Relaxed structures from a DFT study of interstitial H in amorphous In-Ge oxide (In:Ge = 5:1)

They can include metastable forms and reference structures, such as a clean host or a free molecule. Learned potentials proposed many of the starting structures, and made any amorphous part.

A periodic cell (Ge10HIn50O95, charge +1), relaxed in r2SCAN:
156
Lattice="12.6994 0 0 0 12.6994 0 0 0 12.6994" pbc="T T T"
In 6.214 3.378 0.133
O 5.155 10.971 0.162
In 9.397 3.04 0.284
In 8.874 9.326 0.344
H 9.739 0.295 0.487
O 4.171 3.991 0.46
O 0.46 8.406 0.517
In 12.689 10.466 0.497
O 12.489 12.659 0.706
O 12.376 5.879 0.784
O 9.511 7.163 0.786
O 7.238 0.07 0.93
O 6.864 5.496 0.926
In 3.482 1.81 1.001
O 3.378 9.088 1.234
In 3.25 11.127 1.152
O 1.686 3.207 1.27
In 12.368 3.925 1.415
Ge 6.377 11.32 1.352
O 7.738 2.72 1.615
In 11.436 7.585 1.568
O 10.735 9.679 1.693
O 10.162 4.348 1.805
O 7.452 9.976 1.782
O 9.953 12.355 1.879
O 11.246 2.157 2.018
Ge 11.516 0.464 2.055
In 3.008 4.627 2.121
In 8.608 5.671 2.095
In 5.278 6.705 2.073
O 1.288 10.431 2.243
O 2.895 0.14 2.251
O 3.057 6.655 2.426
In 1.844 8.357 2.512
In 8.268 0.726 2.622
O 4.759 2.236 2.627
O 5.488 11.491 2.87
O 4.969 4.902 3.232
O 7.503 6.909 3.306
O 12.685 7.595 3.255
O 5.277 8.369 3.296
In 6.468 3.326 3.389
O 12.115 12.284 3.443
In 10.221 10.783 3.549
O 12.258 4.074 3.717
In 1.564 11.866 3.672
In 10.212 3.3 3.753
In 6.712 9.854 3.816
In 4.811 0.624 3.923
O 8.304 4.241 3.924
O 10.113 7.069 3.891
O 8.23 11.477 3.865
O 6.932 1.301 4.084
O 2.316 4.183 4.127
O 9.843 1.277 4.243
Ge 11.622 7.722 4.631
Ge 8.475 7.233 4.707
O 2.272 9.004 4.697
Ge 0.842 3.502 4.777
O 3.433 11.985 4.811
O 0.771 1.726 4.85
O 11.185 9.397 4.898
In 4.137 8.157 4.987
In 4.085 4.46 5.2
O 8.033 8.862 5.199
In 11.701 0.562 5.404
In 8.252 0.167 5.538
O 3.723 2.016 5.513
O 6.085 3.643 5.55
O 5.323 9.879 5.563
O 0.769 11.845 5.668
O 10.312 11.751 5.666
O 10.213 3.618 5.862
O 5.59 0.087 6.038
O 4.368 6.412 5.967
O 12.172 6.861 6.013
O 8.641 6.149 6.059
In 2.241 0.674 6.227
In 8.134 3.967 6.203
Ge 4.586 11.348 6.297
O 0.66 4.11 6.437
In 1.492 9.89 6.434
In 11.425 5.005 6.612
O 8.123 1.831 6.868
In 5.336 2.192 6.865
In 10.633 10.133 6.917
O 7.918 11.439 6.995
O 2.946 11.329 7.141
In 7.143 9.511 7.304
O 11.616 1.266 7.407
O 4.027 4.102 7.351
O 12.541 9.277 7.443
In 5.402 5.875 7.736
O 6.641 7.564 7.746
O 1.65 1.716 7.905
O 9.325 8.858 7.916
O 5.3 10.888 7.925
O 7.198 4.772 8.016
O 2.807 8.673 8.01
In 8.601 6.828 8.112
O 10.655 6.109 8.179
In 9.629 1.601 8.348
In 2.152 3.926 8.254
In 12.258 7.386 8.443
O 1.403 6.197 8.486
In 6.836 12.334 8.581
O 5.753 1.535 8.706
Ge 0.048 1.675 8.755
O 9.604 3.631 8.89
O 11.039 10.952 8.904
In 3.498 10.473 9.04
Ge 2.663 7.28 9.082
O 0.36 3.408 9.316
O 7.385 10.162 9.322
O 4.099 6.284 9.37
O 8.688 0.182 9.53
O 1.346 10.97 9.601
O 11.178 1.726 9.832
Ge 12.424 10.312 9.848
O 3.412 12.416 9.92
In 7.898 4.16 9.985
In 9.325 10.285 9.961
O 3.222 3.225 10.134
O 12.454 8.597 10.115
O 0.647 0.701 10.221
O 8.226 6.378 10.196
In 11.211 3.989 10.289
In 4.569 1.382 10.419
O 4.518 9.422 10.473
O 11.785 6.043 10.564
O 6.089 12.377 10.583
O 2.241 7.741 10.747
Ge 1.963 12.357 10.887
O 6.054 4.7 11.004
In 6.316 10.278 11.096
In 3.926 5.024 11.246
O 9.944 8.776 11.3
In 9.969 6.708 11.378
O 11.85 11.131 11.359
In 7.803 0.427 11.505
O 7.774 2.584 11.496
In 1.501 3.056 11.537
In 11.681 0.653 11.553
O 9.599 4.563 11.593
O 1.885 5.107 11.651
In 6.682 6.621 11.734
In 0.628 6.771 11.776
O 8.376 11.026 11.785
O 2.387 1.147 11.968
O 12.122 2.939 12.085
In 3.688 8.486 12.053
O 7.017 8.56 12.151
O 1.94 11.14 12.187
O 9.765 0.96 12.426
O 5.14 1.643 12.367
O 4.681 6.734 12.525

A periodic cell (Ge10HIn50O95, charge +1), relaxed in HSE06:
156
Lattice="12.6994 0 0 0 12.6994 0 0 0 12.6994" pbc="T T T"
In 6.195 3.36 0.128
O 5.163 10.959 0.174
In 9.344 3.042 0.298
In 8.878 9.328 0.33
H 9.746 0.329 0.49
O 4.183 4.005 0.479
O 0.434 8.402 0.492
In 12.688 10.466 0.503
O 12.463 12.654 0.711
O 12.405 5.87 0.822
O 9.528 7.154 0.794
O 7.26 0.05 0.912
O 6.875 5.515 0.937
In 3.465 1.808 1.011
In 3.242 11.115 1.115
O 3.337 9.088 1.2
O 1.703 3.217 1.294
Ge 6.388 11.316 1.349
In 12.373 3.915 1.419
In 11.446 7.593 1.546
O 7.695 2.71 1.611
O 10.726 9.687 1.682
O 10.135 4.324 1.814
O 7.459 9.974 1.772
O 9.95 12.386 1.884
O 11.275 2.165 2.032
Ge 11.512 0.477 2.064
In 3.011 4.63 2.137
In 8.613 5.671 2.103
In 5.292 6.681 2.087
O 2.888 0.111 2.215
O 1.279 10.416 2.246
O 3.066 6.655 2.428
In 1.846 8.351 2.514
In 8.252 0.707 2.621
O 4.758 2.199 2.637
O 5.534 11.501 2.879
O 4.965 4.883 3.236
O 12.658 7.64 3.246
O 7.499 6.867 3.325
O 5.296 8.361 3.281
In 6.457 3.301 3.4
O 12.117 12.288 3.438
In 10.232 10.791 3.531
In 1.57 11.869 3.645
O 12.26 4.071 3.72
In 10.213 3.303 3.769
In 6.719 9.861 3.81
In 4.822 0.608 3.94
O 8.289 4.204 3.932
O 10.088 7.055 3.92
O 8.261 11.47 3.868
O 6.949 1.283 4.088
O 9.873 1.281 4.247
O 2.318 4.197 4.15
Ge 11.594 7.731 4.619
Ge 8.453 7.221 4.722
O 2.293 8.973 4.698
Ge 0.839 3.516 4.787
O 3.42 11.984 4.795
O 0.758 1.745 4.867
O 11.123 9.391 4.887
In 4.164 8.161 4.969
In 4.09 4.488 5.207
O 7.986 8.84 5.199
In 11.71 0.565 5.408
In 8.293 0.175 5.538
O 3.693 2.009 5.524
O 5.31 9.889 5.549
O 6.064 3.617 5.556
O 0.784 11.85 5.638
O 10.329 11.761 5.687
O 10.2 3.672 5.86
O 5.548 0.1 6.033
O 4.428 6.428 5.957
O 12.168 6.862 5.98
O 8.593 6.149 6.079
In 2.228 0.676 6.214
In 8.115 3.962 6.198
Ge 4.582 11.349 6.295
O 0.646 4.123 6.441
In 1.514 9.902 6.402
In 11.425 5.024 6.62
O 8.175 1.841 6.85
In 5.277 2.199 6.871
In 10.647 10.14 6.914
O 7.869 11.452 6.965
O 2.946 11.323 7.128
O 4.003 4.125 7.341
In 7.143 9.518 7.306
O 11.619 1.27 7.415
O 12.552 9.284 7.364
In 5.415 5.895 7.748
O 6.661 7.576 7.783
O 1.641 1.709 7.898
O 9.319 8.876 7.903
O 5.29 10.891 7.919
O 7.181 4.758 8.027
O 2.799 8.679 8.043
In 8.615 6.838 8.12
O 10.681 6.165 8.164
In 9.641 1.638 8.348
In 2.15 3.906 8.254
In 12.295 7.423 8.378
O 1.402 6.215 8.486
In 6.837 12.341 8.574
O 5.717 1.513 8.684
Ge 0.047 1.675 8.759
O 9.62 3.651 8.925
O 11.035 10.909 8.919
In 3.494 10.48 9.038
Ge 2.661 7.281 9.098
O 0.368 3.399 9.319
O 7.39 10.184 9.311
O 4.098 6.289 9.369
O 8.661 0.247 9.503
O 1.346 10.966 9.614
O 11.187 1.728 9.841
In 9.326 10.204 9.947
Ge 12.428 10.314 9.871
O 3.406 12.415 9.934
In 7.902 4.165 9.995
O 3.233 3.23 10.133
O 12.46 8.595 10.063
O 0.632 0.679 10.206
O 8.24 6.367 10.202
In 11.223 3.971 10.324
In 4.577 1.366 10.415
O 4.505 9.458 10.495
O 11.778 6.011 10.616
O 6.106 12.381 10.584
O 2.242 7.718 10.766
Ge 1.952 12.364 10.886
O 6.066 4.709 11.023
In 6.321 10.286 11.085
In 3.943 5.02 11.254
O 9.947 8.743 11.305
In 9.971 6.683 11.389
O 11.861 11.129 11.37
In 7.835 0.415 11.48
O 7.75 2.577 11.498
In 1.522 3.064 11.534
In 11.696 0.668 11.564
O 9.597 4.541 11.611
O 1.909 5.101 11.659
In 6.697 6.619 11.754
In 0.632 6.739 11.789
O 8.399 11.015 11.752
O 2.357 1.157 11.968
In 3.703 8.463 12.044
O 12.164 2.936 12.086
O 7.04 8.564 12.111
O 1.918 11.163 12.189
O 9.776 0.984 12.429
O 5.093 1.653 12.362
O 4.702 6.736 12.526

A periodic cell (Ge10HIn50O95, charge +1), relaxed in r2SCAN:
156
Lattice="12.6994 0 0 0 12.6994 0 0 0 12.6994" pbc="T T T"
In 6.184 3.361 0.117
O 5.146 10.957 0.124
In 9.376 3.011 0.285
In 8.905 9.347 0.397
O 4.167 4.025 0.463
O 0.458 8.404 0.521
In 12.689 10.469 0.453
O 12.477 12.644 0.677
O 12.333 5.872 0.771
O 7.212 0.022 0.923
O 6.844 5.525 0.944
O 9.482 7.13 0.86
In 3.425 1.828 1.016
In 3.239 11.134 1.144
O 3.388 9.095 1.225
O 1.675 3.239 1.289
In 12.34 3.909 1.409
Ge 6.339 11.287 1.352
O 7.687 2.725 1.6
In 11.426 7.583 1.58
O 10.722 9.648 1.712
O 10.139 4.314 1.82
O 7.408 9.94 1.776
Ge 11.447 0.427 1.985
O 9.93 12.256 1.993
O 11.279 2.134 2.081
In 3.007 4.642 2.134
In 8.583 5.645 2.129
In 5.262 6.719 2.071
O 1.29 10.439 2.217
O 2.894 0.141 2.255
O 3.051 6.672 2.447
In 1.836 8.373 2.49
In 8.287 0.711 2.562
O 4.706 2.26 2.64
O 5.43 11.46 2.851
O 4.969 4.917 3.235
O 7.509 6.919 3.342
O 12.685 7.615 3.263
O 5.267 8.368 3.317
In 6.446 3.311 3.364
O 12.136 12.315 3.405
In 10.204 10.79 3.571
In 1.546 11.884 3.647
In 10.215 3.279 3.774
O 12.231 4.108 3.767
In 6.699 9.842 3.829
In 4.799 0.617 3.893
O 8.299 4.223 3.93
O 10.127 7.074 3.939
O 8.175 11.438 3.893
O 6.921 1.279 4.018
O 2.31 4.215 4.14
O 9.804 1.284 4.276
Ge 11.635 7.756 4.646
Ge 8.486 7.251 4.73
O 2.246 9.026 4.71
O 0.79 1.747 4.841
Ge 0.842 3.519 4.787
O 3.441 11.983 4.814
O 11.17 9.419 4.929
In 4.1 8.167 4.99
In 4.086 4.482 5.199
In 11.711 0.562 5.332
O 8.031 8.866 5.251
In 8.204 0.166 5.51
O 3.727 2.012 5.513
O 6.065 3.637 5.525
O 5.317 9.874 5.593
O 10.301 11.778 5.659
O 0.774 11.865 5.651
O 10.193 3.597 5.939
O 5.626 0.084 6.019
O 4.372 6.429 5.978
O 12.21 6.911 6.031
O 8.639 6.146 6.067
In 2.234 0.693 6.217
In 8.086 4.013 6.157
Ge 4.581 11.369 6.289
O 0.666 4.123 6.45
In 1.473 9.932 6.442
In 11.441 5.037 6.578
O 8.076 1.863 6.83
In 5.334 2.19 6.854
In 10.569 10.181 6.933
O 7.961 11.431 7.008
O 2.95 11.363 7.148
O 11.693 1.303 7.334
In 7.086 9.512 7.296
O 4.042 4.112 7.352
O 12.507 9.394 7.486
In 5.388 5.894 7.756
O 6.658 7.563 7.781
O 1.69 1.723 7.92
O 5.305 10.923 7.931
O 7.185 4.779 8.021
O 2.791 8.71 8.009
O 9.382 8.79 7.983
In 9.749 1.873 8.086
O 10.676 6.125 8.15
In 8.602 6.759 8.132
In 2.178 3.942 8.266
In 12.238 7.435 8.419
O 1.38 6.239 8.481
In 6.864 12.343 8.56
O 5.766 1.51 8.685
Ge 0.08 1.697 8.749
O 9.609 3.757 8.896
In 3.484 10.507 9.046
O 10.89 10.986 8.952
Ge 2.637 7.314 9.08
O 0.4 3.429 9.322
O 7.419 10.186 9.293
H 9.533 12.382 9.296
O 8.832 0.358 9.376
O 4.069 6.31 9.367
O 1.327 11.029 9.558
O 11.18 1.771 9.737
Ge 12.395 10.373 9.796
In 7.878 4.152 10.009
In 9.33 9.851 9.965
O 3.443 12.426 9.985
O 3.257 3.237 10.147
O 12.409 8.656 10.076
O 0.618 0.722 10.228
O 8.249 6.385 10.226
In 11.235 3.995 10.3
In 4.643 1.38 10.436
O 4.553 9.453 10.446
O 11.776 6.049 10.572
O 6.272 12.442 10.592
O 2.218 7.792 10.743
Ge 1.946 12.392 10.899
O 6.046 4.737 11.01
In 6.353 10.322 11.079
In 3.929 5.058 11.255
O 11.867 11.162 11.327
O 7.686 2.559 11.453
In 1.513 3.078 11.519
In 9.969 6.611 11.487
O 10.069 8.668 11.454
In 7.996 0.387 11.612
In 11.615 0.699 11.55
O 9.582 4.521 11.595
O 1.89 5.135 11.643
O 8.483 10.972 11.699
In 6.691 6.646 11.755
In 0.619 6.781 11.777
O 2.326 1.16 11.997
In 3.691 8.536 12.026
O 12.152 2.969 12.068
O 7.106 8.592 12.069
O 1.951 11.131 12.16
O 9.809 1.081 12.44
O 5.077 1.627 12.406
O 4.688 6.788 12.517

A periodic cell (Ge10HIn50O95, charge +1), relaxed in HSE06:
156
Lattice="12.6994 0 0 0 12.6994 0 0 0 12.6994" pbc="T T T"
In 6.179 3.35 0.107
O 5.156 10.96 0.143
In 9.349 3.014 0.293
In 8.905 9.35 0.373
O 4.184 4.03 0.48
O 0.436 8.404 0.499
In 12.685 10.472 0.473
O 12.452 12.642 0.687
O 12.388 5.863 0.828
O 9.511 7.125 0.845
O 7.228 0.016 0.922
O 6.855 5.55 0.949
In 3.427 1.824 1.021
In 3.23 11.123 1.108
O 3.35 9.096 1.192
O 1.696 3.239 1.31
In 12.352 3.898 1.42
Ge 6.352 11.288 1.357
O 7.661 2.724 1.592
In 11.439 7.589 1.558
O 10.711 9.654 1.694
O 10.123 4.304 1.825
O 7.425 9.948 1.77
Ge 11.449 0.444 2.003
O 9.935 12.282 2.014
O 11.283 2.145 2.075
In 3.009 4.642 2.146
In 8.594 5.65 2.121
In 5.279 6.695 2.084
O 2.894 0.116 2.218
O 1.285 10.427 2.227
O 3.062 6.67 2.432
In 1.842 8.366 2.495
In 8.278 0.702 2.568
O 4.719 2.217 2.649
O 5.477 11.469 2.868
O 4.965 4.896 3.239
O 7.508 6.877 3.346
O 12.662 7.659 3.253
O 5.288 8.359 3.302
In 6.443 3.292 3.373
O 12.15 12.335 3.408
In 10.202 10.792 3.558
In 1.555 11.896 3.622
In 10.216 3.29 3.785
O 12.241 4.089 3.76
In 6.707 9.85 3.824
In 4.815 0.601 3.914
O 8.287 4.194 3.934
O 8.199 11.435 3.904
O 6.947 1.269 4.029
O 10.104 7.055 3.955
O 2.316 4.22 4.162
O 9.841 1.294 4.288
Ge 11.607 7.755 4.629
Ge 8.466 7.235 4.734
O 2.276 8.989 4.709
Ge 0.842 3.528 4.799
O 3.431 11.981 4.8
O 0.78 1.761 4.868
O 11.108 9.404 4.907
In 4.137 8.167 4.977
In 4.094 4.503 5.206
O 7.989 8.843 5.237
In 11.717 0.563 5.343
In 8.248 0.176 5.513
O 3.7 2.002 5.53
O 6.051 3.613 5.532
O 5.311 9.883 5.581
O 0.79 11.866 5.625
O 10.319 11.778 5.675
O 10.186 3.652 5.928
O 5.588 0.094 6.012
O 4.423 6.439 5.969
O 12.199 6.898 5.993
O 8.592 6.147 6.08
In 2.221 0.689 6.212
In 8.076 4.007 6.155
Ge 4.577 11.367 6.285
In 1.5 9.936 6.403
O 0.652 4.133 6.455
In 11.439 5.05 6.601
O 8.125 1.871 6.826
In 5.288 2.194 6.858
In 10.601 10.175 6.925
O 7.914 11.456 6.993
O 2.948 11.352 7.135
O 4.021 4.129 7.344
In 7.103 9.519 7.297
O 11.683 1.308 7.351
O 12.524 9.372 7.387
In 5.4 5.911 7.765
O 6.669 7.577 7.802
O 1.672 1.71 7.919
O 9.348 8.828 7.948
O 5.291 10.924 7.924
O 7.177 4.774 8.029
O 2.784 8.713 8.044
In 9.753 1.888 8.113
O 10.694 6.187 8.142
In 8.609 6.778 8.13
In 2.176 3.911 8.264
In 12.283 7.468 8.354
O 1.381 6.254 8.479
In 6.847 12.342 8.559
O 5.734 1.49 8.667
Ge 0.072 1.694 8.759
O 9.629 3.768 8.92
In 3.476 10.511 9.043
O 10.909 10.951 8.954
Ge 2.637 7.311 9.096
O 0.405 3.417 9.33
O 7.41 10.202 9.291
H 9.517 12.386 9.287
O 8.824 0.362 9.366
O 4.072 6.313 9.367
O 1.319 11.024 9.579
O 11.183 1.774 9.755
Ge 12.392 10.376 9.837
In 9.318 9.861 9.945
In 7.888 4.165 10.015
O 12.406 8.656 10.025
O 3.427 12.428 9.987
O 3.263 3.238 10.142
O 0.598 0.703 10.226
O 8.251 6.38 10.223
In 11.242 3.981 10.335
In 4.639 1.367 10.429
O 4.53 9.493 10.476
O 11.774 6.016 10.631
O 6.279 12.447 10.591
O 2.216 7.763 10.761
Ge 1.935 12.4 10.898
O 6.058 4.744 11.025
In 6.35 10.326 11.079
In 3.945 5.047 11.261
O 7.676 2.562 11.445
O 10.032 8.661 11.417
O 11.86 11.156 11.352
In 1.528 3.081 11.515
In 9.966 6.61 11.469
In 7.999 0.387 11.609
In 11.62 0.713 11.572
O 9.578 4.515 11.609
O 1.915 5.12 11.65
O 8.477 10.974 11.687
In 6.7 6.647 11.768
In 0.629 6.742 11.801
O 2.316 1.171 11.991
In 3.699 8.505 12.019
O 12.183 2.967 12.075
O 7.104 8.594 12.055
O 1.923 11.159 12.167
O 9.803 1.102 12.424
O 5.052 1.641 12.389
O 4.701 6.781 12.512

A periodic cell (Ge10HIn50O95, charge -1), relaxed in r2SCAN:
156
Lattice="12.6994 0 0 0 12.6994 0 0 0 12.6994" pbc="T T T"
In 6.194 3.356 0.092
O 5.16 10.954 0.095
In 8.796 9.248 0.249
In 9.434 2.977 0.286
O 4.179 4.033 0.449
In 0.175 10.411 0.361
O 0.616 8.323 0.546
O 12.377 12.559 0.641
O 12.373 5.806 0.744
O 9.543 7.155 0.782
O 7.172 0.106 0.915
O 6.785 5.597 0.935
In 3.399 1.815 0.957
O 10.905 9.57 1.148
O 1.665 3.182 1.278
O 3.492 9.057 1.263
In 3.357 11.111 1.277
Ge 6.365 11.327 1.3
In 12.331 3.847 1.41
O 7.684 2.793 1.59
In 11.501 7.471 1.576
O 10.129 4.383 1.821
O 7.45 10.004 1.769
Ge 11.326 0.373 1.932
O 11.062 2.101 1.965
In 5.124 6.754 1.961
H 10.722 10.009 2.006
In 8.537 5.678 2.07
O 9.845 12.153 2.103
O 2.869 0.189 2.238
In 3.031 4.536 2.167
O 1.348 10.439 2.229
O 2.987 6.589 2.288
In 1.892 8.35 2.494
In 8.241 0.753 2.576
O 4.572 2.378 2.642
O 5.302 11.464 2.726
In 6.394 3.399 3.348
O 4.944 4.988 3.265
O 7.705 7.099 3.286
O 0.047 7.571 3.254
O 5.249 8.275 3.367
O 12.165 12.552 3.382
In 1.46 11.985 3.593
In 10.145 3.291 3.727
O 12.22 4.024 3.699
In 6.612 9.827 3.767
In 4.705 0.687 3.854
O 8.246 4.292 3.907
In 9.828 10.758 3.9
O 6.793 1.386 3.959
O 7.868 11.597 3.956
O 10.282 7.369 4.063
O 2.257 4.262 4.17
O 9.679 1.298 4.306
Ge 8.598 7.38 4.733
O 2.25 8.925 4.691
Ge 0.801 3.52 4.804
Ge 11.874 7.797 4.754
O 3.378 12.024 4.771
O 0.761 1.76 4.89
In 4.113 8.166 5.094
In 4.046 4.474 5.221
O 8.048 8.994 5.215
In 11.622 0.577 5.341
O 11.932 9.471 5.253
In 7.956 0.307 5.542
O 3.668 2.053 5.516
O 6.044 3.675 5.547
O 5.28 9.917 5.54
O 0.711 11.901 5.635
O 10.167 3.668 5.832
O 10.275 11.733 5.756
O 5.541 0.138 5.961
O 8.667 6.231 6.045
O 4.337 6.402 6.019
O 12.332 6.827 6.111
In 2.186 0.684 6.209
In 8.092 4.044 6.162
In 1.3 9.906 6.291
Ge 4.525 11.391 6.252
O 0.605 4.1 6.471
In 11.38 5.037 6.616
O 8.034 1.932 6.889
In 5.281 2.229 6.87
In 10.745 10.132 6.99
O 7.852 11.542 6.999
O 2.873 11.274 7.066
In 7.129 9.586 7.254
O 11.604 1.274 7.373
O 4.016 4.098 7.373
In 5.421 5.892 7.742
O 6.631 7.621 7.701
O 12.683 9.346 7.84
O 1.643 1.682 7.927
O 2.898 8.598 7.94
O 9.317 8.914 7.882
O 5.254 10.975 7.885
O 7.217 4.822 8.001
In 8.578 6.882 8.118
O 10.615 6.166 8.166
In 9.62 1.604 8.295
In 2.142 3.895 8.274
O 1.465 6.136 8.519
In 12.307 7.266 8.594
In 6.825 12.372 8.622
O 5.715 1.539 8.694
Ge 0.03 1.623 8.761
O 9.612 3.626 8.886
O 11.041 10.977 8.924
In 3.463 10.451 8.96
Ge 2.728 7.261 9.055
O 0.364 3.353 9.349
O 7.349 10.184 9.282
O 4.156 6.273 9.386
O 8.733 0.168 9.508
Ge 12.484 10.174 9.711
O 1.42 10.877 9.662
O 11.164 1.692 9.809
In 9.307 10.275 9.905
O 3.414 12.408 9.9
In 7.893 4.147 9.979
O 3.226 3.198 10.132
O 0.581 0.588 10.201
O 8.193 6.357 10.183
In 11.192 3.907 10.329
O 12.41 8.503 10.263
In 4.575 1.358 10.43
O 4.505 9.434 10.412
O 11.798 5.97 10.541
O 6.157 12.438 10.627
O 2.25 7.734 10.701
Ge 1.963 12.318 10.875
O 6.037 4.695 10.99
In 6.287 10.31 11.053
In 3.905 5.016 11.242
O 9.79 8.68 11.167
O 11.934 11.003 11.27
In 9.97 6.648 11.359
In 7.953 0.416 11.546
In 11.505 0.428 11.462
O 7.715 2.578 11.456
In 1.446 3.025 11.483
O 9.566 4.543 11.601
O 1.867 5.069 11.594
In 6.63 6.627 11.69
O 8.376 10.983 11.749
In 0.654 6.737 11.768
O 2.322 1.131 11.931
In 3.638 8.569 12.016
O 12.113 2.979 12.094
O 6.924 8.568 12.136
O 2.08 11.122 12.216
O 9.788 1.005 12.448
O 5.064 1.636 12.393
O 4.62 6.78 12.438

A periodic cell (Ge10HIn50O95, charge -1), relaxed in HSE06:
156
Lattice="12.6994 0 0 0 12.6994 0 0 0 12.6994" pbc="T T T"
In 6.179 3.319 0.095
O 5.167 10.949 0.097
In 8.795 9.251 0.239
In 9.415 2.967 0.312
In 0.17 10.416 0.353
O 4.195 4.042 0.478
O 0.607 8.32 0.531
O 12.339 12.554 0.615
O 12.379 5.81 0.756
O 9.556 7.152 0.794
O 7.187 0.089 0.901
In 3.378 1.822 0.965
O 6.8 5.641 0.969
O 10.902 9.575 1.103
O 3.449 9.072 1.237
In 3.348 11.113 1.238
O 1.678 3.198 1.326
Ge 6.364 11.327 1.298
In 12.337 3.85 1.403
In 11.513 7.495 1.54
O 7.661 2.785 1.584
O 10.111 4.388 1.844
O 7.438 9.999 1.753
Ge 11.328 0.405 1.917
O 11.056 2.129 1.916
In 5.141 6.731 1.98
H 10.724 9.962 1.984
In 8.543 5.688 2.098
O 9.846 12.218 2.098
O 2.863 0.169 2.198
In 3.022 4.559 2.176
O 1.332 10.437 2.223
O 3 6.607 2.321
In 1.874 8.355 2.483
In 8.225 0.732 2.584
O 4.608 2.317 2.631
O 5.316 11.468 2.724
O 0 7.62 3.243
O 4.936 4.958 3.264
O 7.743 7.105 3.309
O 5.27 8.273 3.348
In 6.388 3.37 3.359
O 12.207 12.635 3.351
In 1.465 11.992 3.563
In 10.143 3.309 3.737
O 12.232 4.005 3.696
In 6.622 9.836 3.768
In 4.725 0.663 3.867
O 8.222 4.273 3.91
In 9.834 10.712 3.85
O 6.82 1.375 3.978
O 7.88 11.597 3.953
O 2.272 4.263 4.186
O 10.273 7.307 4.226
O 9.723 1.323 4.311
O 2.25 8.904 4.692
Ge 0.812 3.519 4.804
Ge 8.568 7.377 4.789
Ge 11.878 7.808 4.775
O 3.355 12.035 4.756
O 0.756 1.772 4.915
In 4.118 8.166 5.053
In 4.058 4.505 5.227
In 11.624 0.565 5.326
O 7.954 8.96 5.264
O 11.97 9.458 5.312
In 8.017 0.295 5.54
O 3.649 2.043 5.521
O 5.245 9.921 5.514
O 6.028 3.652 5.553
O 0.716 11.903 5.602
O 10.274 11.73 5.739
O 10.152 3.758 5.818
O 5.506 0.131 5.952
O 4.409 6.426 6.002
O 8.528 6.226 6.091
O 12.416 6.825 6.091
In 2.174 0.684 6.191
In 8.071 4.043 6.169
Ge 4.513 11.383 6.246
In 1.29 9.917 6.267
O 0.606 4.106 6.464
In 11.414 5.074 6.583
O 8.09 1.934 6.862
In 5.237 2.224 6.861
In 10.737 10.15 6.986
O 2.867 11.256 7.049
O 7.815 11.54 6.982
In 7.113 9.582 7.27
O 11.604 1.274 7.37
O 3.989 4.12 7.354
In 5.432 5.913 7.757
O 6.637 7.633 7.806
O 0 9.375 7.846
O 1.636 1.675 7.913
O 9.32 8.915 7.879
O 5.242 10.964 7.875
O 7.18 4.783 8.028
O 2.902 8.587 7.992
O 10.638 6.216 8.109
In 8.585 6.884 8.144
In 9.632 1.642 8.294
In 2.14 3.883 8.266
O 1.462 6.141 8.546
In 12.326 7.28 8.58
In 6.829 12.376 8.61
O 5.682 1.515 8.663
Ge 0.03 1.623 8.751
O 9.618 3.643 8.927
O 11.02 10.94 8.937
In 3.456 10.452 8.958
Ge 2.73 7.25 9.087
O 0.374 3.344 9.344
O 7.357 10.207 9.278
O 4.154 6.256 9.395
O 8.7 0.241 9.479
Ge 12.497 10.166 9.693
O 1.426 10.877 9.668
O 11.179 1.694 9.805
In 9.307 10.188 9.898
O 3.405 12.412 9.907
In 7.89 4.141 9.999
O 3.234 3.209 10.122
O 0.57 0.571 10.178
O 8.21 6.33 10.202
O 12.43 8.497 10.241
In 4.578 1.345 10.413
In 11.199 3.892 10.354
O 4.494 9.469 10.434
O 11.785 5.96 10.551
O 6.168 12.44 10.617
O 2.265 7.706 10.736
Ge 1.951 12.331 10.87
O 6.046 4.703 11.034
In 6.291 10.321 11.043
O 9.789 8.635 11.177
In 3.921 5.007 11.261
O 11.95 10.989 11.253
In 11.49 0.389 11.43
In 1.457 3.034 11.449
In 9.97 6.612 11.389
In 7.969 0.411 11.519
O 7.689 2.575 11.459
O 9.577 4.516 11.632
O 1.891 5.062 11.622
In 6.646 6.622 11.721
O 8.399 10.973 11.716
In 0.656 6.713 11.767
O 2.294 1.151 11.924
In 3.669 8.549 12.016
O 12.158 3.02 12.089
O 6.945 8.57 12.091
O 2.053 11.156 12.217
O 9.793 1.033 12.385
O 5.014 1.645 12.372
O 4.64 6.778 12.459
